Computed values

PBEsol ΔSCF on r²SCAN+rVV10 geometries gives a C atom (bonded to 3 H and C; C-C 1.49 Å) of intact adsorbed acetone on amorphous Al2O3 with 7.2 OH per nm² (coverage 0.90 per nm²) (remark: one small patch, and a learned potential made the glass; the surface is metastable, as it has a lower form) a C 1s binding energy (referenced to the vacuum level of the adsorbate-free surface, calibrated to one measured line) of 291.46 eV.
r²SCAN ΔSCF on r²SCAN+rVV10 geometries gives a C atom (bonded to 2 O and C) of intact adsorbed EtCOOH on amorphous HfO2 with 6.7 OH per nm² (coverage 0.84 per nm²) (remark: its lab check passed, but had no case like this; one small patch, and a learned potential made the glass; less sure, as electrons probably drifted into a level that the hole pulls down) a C 1s binding energy (referenced to the vacuum level of the adsorbate-free surface, calibrated to one measured line) of 293.77 eV.
HSE06 ΔSCF on r²SCAN+rVV10 geometries predicts that a C atom (in a molecule with no bond to the surface; bonded to 3 H and C) of intact adsorbed EtOH on hydroxylated α-cristobalite SiO2(101) (single silanols, 4.9 OH/nm²) (coverage = 0.61/nm2) (remark: its lab check passed, but had no case like this) has a C 1s binding energy (referenced to the vacuum level of the adsorbate-free surface, calibrated to one measured line) of 290.92 eV.
r²SCAN ΔSCF on r²SCAN+rVV10 geometries predicts that a C atom (in CH3; bonded to 3 H, and to 2 Ir of the surface) of reacted BMe3 (split into C2H6B (on Ir) and CH3 (on Ir)) on bare (111)-oriented iridium surface (coverage = 0.98/nm2) (remark: its lab check passed, but had no case like this; other products may be lower) has a C 1s core-electron binding energy (CEBE) from EF on a scale anchored to one measured line of 283.99 eV.
PBEsol ΔSCF on r²SCAN+rVV10 geometries predicts that a C atom (bonded to 3 H, and to Al and 2 Ni of the surface) of intact adsorbed CH3 on bare, unpassivated (110) NiAl (coverage = 1.08/nm2) (remark: its lab check passed, but had no case like this) has a C 1s core-electron binding energy (CEBE) from EF on a scale anchored to one measured line of 284.18 eV.
PBEsol ΔSCF on r²SCAN+rVV10 geometries predicts that a C atom (in C2H6Al; bonded to 3 H and Al, and to Al of the surface) of reacted AlMe2Cl (split into C2H6Al (on Al and F) and Cl (on Al)) on (0001)-oriented AlN with three-quarters of a monolayer of fluorine atoms, referenced to the topmost aluminum layer (coverage = 1.00/nm2) (remark: its lab check passed, but had no case like this; the slab has an unscreened polarization field; the slab's own field lowers the top's lines by roughly 0.55 eV against the substrate's; other products may be lower) has a C 1s binding energy (referenced to the vacuum level of the adsorbate-free surface, calibrated to one measured line) of 290.45 eV.
PBEsol ΔSCF on r²SCAN+rVV10 geometries predicts that a C atom (bonded to 3 H and Al; one of 2 alike) of intact adsorbed AlMe2(OiPr) on Ru(0001) with a quarter monolayer of atomic oxygen adsorbed at hcp hollows in a (2×2) arrangement (coverage = 0.99/nm2) (remark: its lab check passed, but had no case like this) has a C 1s core-electron binding energy (CEBE) from EF on a scale anchored to one measured line of 282.78 eV.
r²SCAN ΔSCF on r²SCAN+rVV10 geometries gives a C atom (in CO; bonded to O, and to Ru of the surface) of reacted COS (split into CO (on Ru) and S (on Al and Ru)) on bare, unpassivated (110) RuAl (coverage = 1.00/nm2) (remark: its lab check passed, but had no case like this; other products may be lower) a C 1s core-electron binding energy (CEBE) from EF on a scale anchored to one measured line of 285.65 eV.
PBEsol ΔSCF on r²SCAN+rVV10 geometries predicts that a C atom (bonded to 3 H and O) of intact adsorbed SiMe3(OMe) on Mo(110) slab with a p(2×1) array of O adatoms in threefold-coordinated hollows (½ monolayer) (coverage = 0.89/nm2) (remark: its lab check passed, but had no case like this; at best metastable, as a reacted form is lower) has a C 1s core-electron binding energy (CEBE) from EF on a scale anchored to one measured line of 286.04 eV.
r²SCAN ΔSCF on r²SCAN+rVV10 geometries predicts that a C atom (in C8H24N4Ta; bonded to 3 H and N, and to W of the surface) of reacted Ta(NMe2)5 (split into C8H24N4Ta (on W) and C2H6N (on W)) on bare (110)-oriented tungsten surface (coverage = 0.88/nm2) (remark: its lab check passed, but had no case like this; other products may be lower) has a C 1s core-electron binding energy (CEBE) from EF on a scale anchored to one measured line of 285.40 eV.
RPBE ΔSCF on r²SCAN+rVV10 geometries predicts that a C atom (in CH3In; bonded to 3 H and In) of reacted InMe3 (split into CH3In (on Cu) and 2 × CH3 (on Cu)) on bare (111)-oriented copper surface (coverage = 1.14/nm2) (remark: its lab check passed, but had no case like this; other products may be lower; the hole is probably overscreened in this small cell; a charge-transfer final state, so the main line may lie higher) has a C 1s core-electron binding energy (CEBE) from EF on a scale anchored to one measured line of 284.01 eV.
PBEsol ΔSCF on r²SCAN+rVV10 geometries gives a C atom (in C8H25HfN4; bonded to 3 H and N; one of 8 alike) of reacted Hf(NMe2)4 (turned into C8H25HfN4 (with H from the slab, on O and Ti)) on hydroxylated (001) face of anatase-phase TiO2 bearing 4.7 terminal OH groups per square nanometer (coverage = 0.78/nm2) (remark: its lab check passed, but had no case like this; the real surface's full reconstruction is left out; other products may be lower) a C 1s binding energy (referenced to the vacuum level of the adsorbate-free surface, calibrated to one measured line) of 290.59 eV.